Calculated properties

When the dication [Ba(NH3)(H2O)8]²⁺ in water (capped square antiprismatic, singlet) is calculated with B3LYP-D4/C-PCM with 12 explicit outer waters, the number of hydrogen bonds accepted from the outer waters is 7.